First-principles data

Ba2LaCu5S6 (C2/m, no. 12)
functional: r2SCAN
highest phonon frequency ω_max: 380 cm⁻¹
highest LO phonon frequency at Γ: 380 cm⁻¹
average phonon wavenumber: 159 cm⁻¹
TD derived from the average phonon frequency: 305 K
largest phonon DOS gap: 33 cm⁻¹
E_ZPE: 29.6 meV atom⁻¹

CaAg (Cmcm, no. 63)
functional: r2SCAN
highest phonon frequency ω_max: 178 cm⁻¹
average phonon wavenumber: 111 cm⁻¹
TD derived from the average phonon frequency: 212 K
largest phonon DOS gap: 8 cm⁻¹
E_ZPE: 20.6 meV atom⁻¹
specific heat cv at 298 K: 0.328 kJ/(kg K)

NaGdSe2 (R-3m, no. 166)
functional: r²SCAN+rVV10
highest phonon frequency ω_max: 217 cm⁻¹
highest LO phonon frequency at Γ: 216 cm⁻¹
average phonon wavenumber: 130 cm⁻¹
TD derived from the average phonon frequency: 249 K
largest phonon DOS gap: 0 cm⁻¹
E_ZPE: 24.2 meV atom⁻¹

Cs2PtH4 (P4_2/mnm, no. 136)
functional: r2SCAN
highest phonon frequency ω_max: 2069 cm⁻¹
average phonon wavenumber: 635 cm⁻¹
TD derived from the average phonon frequency: 1218 K
largest phonon DOS gap: 774 cm⁻¹
E_ZPE: 118.1 meV atom⁻¹
specific heat cv at 298 K: 0.227 kJ/(kg K)

TaOI2 (C2/m, no. 12)
functional: r²SCAN+rVV10
highest phonon frequency ω_max: 897 cm⁻¹
highest LO phonon frequency at Γ: 734 cm⁻¹
average phonon wavenumber: 189 cm⁻¹
TD derived from the average phonon frequency: 363 K
largest phonon DOS gap: 112 cm⁻¹
E_ZPE: 35.2 meV atom⁻¹

BaGa2Te2Se2 (Cccm, no. 66)
functional: r²SCAN+rVV10
highest phonon frequency ω_max: 267 cm⁻¹
average phonon wavenumber: 127 cm⁻¹
TD derived from the average phonon frequency: 243 K
largest phonon DOS gap: 16 cm⁻¹
E_ZPE: 23.6 meV atom⁻¹
specific heat cv at 298 K: 0.243 kJ/(kg K)

Ca2As (I4/mmm, no. 139)
functional: r²SCAN+rVV10
remark: may be too low, without LO-TO splitting
highest phonon frequency ω_max: 280 cm⁻¹

AgPtTeO6 (C2/c, no. 15)
functional: r2SCAN
remark: may be too low, without LO-TO splitting
highest phonon frequency ω_max: 665 cm⁻¹

alpha-Y2NCl3
functional: r2SCAN
highest phonon frequency ω_max: 636 cm⁻¹
average phonon wavenumber: 218 cm⁻¹
TD derived from the average phonon frequency: 419 K
largest phonon DOS gap: 89 cm⁻¹
E_ZPE: 40.6 meV atom⁻¹
specific heat cv at 298 K: 0.447 kJ/(kg K)

copper(III) oxide (Cu2O3) (Cmmm, no. 65)
functional: r2SCAN
remark: may be too low, without LO-TO splitting
highest phonon frequency ω_max: 752 cm⁻¹

Ba7Br2Cl12 (P-6, no. 174)
functional: r²SCAN+rVV10
highest phonon frequency ω_max: 233 cm⁻¹
highest LO phonon frequency at Γ: 233 cm⁻¹
average phonon wavenumber: 122 cm⁻¹
TD derived from the average phonon frequency: 234 K
largest phonon DOS gap: 0 cm⁻¹
E_ZPE: 22.7 meV atom⁻¹

tritin tetroxide (Sn3O4) (P4_2/mbc, no. 135)
functional: r2SCAN
highest phonon frequency ω_max: 621 cm⁻¹
average phonon wavenumber: 299 cm⁻¹
TD derived from the average phonon frequency: 573 K
largest phonon DOS gap: 20 cm⁻¹
E_ZPE: 55.5 meV atom⁻¹
specific heat cv at 298 K: 0.339 kJ/(kg K)

BaCu2SiSe3S (P1, no. 1)
functional: r²SCAN+rVV10
highest phonon frequency ω_max: 518 cm⁻¹
highest LO phonon frequency at Γ: 518 cm⁻¹
average phonon wavenumber: 168 cm⁻¹
TD derived from the average phonon frequency: 322 K
largest phonon DOS gap: 100 cm⁻¹
E_ZPE: 31.2 meV atom⁻¹

CaGa2As2 (P6_3/mmc, no. 194)
functional: r2SCAN
remark: may be too low, without LO-TO splitting
highest phonon frequency ω_max: 280 cm⁻¹

Au2O(SeO3)2 (Pba2, no. 32)
functional: r²SCAN+rVV10
highest phonon frequency ω_max: 811 cm⁻¹
highest LO phonon frequency at Γ: 811 cm⁻¹
average phonon wavenumber: 365 cm⁻¹
TD derived from the average phonon frequency: 701 K
largest phonon DOS gap: 102 cm⁻¹
E_ZPE: 67.9 meV atom⁻¹

SnNb3O6 (P6_3/mcm, no. 193)
functional: r2SCAN
remark: has imaginary modes; may be too low, without LO-TO splitting
highest phonon frequency ω_max: 668 cm⁻¹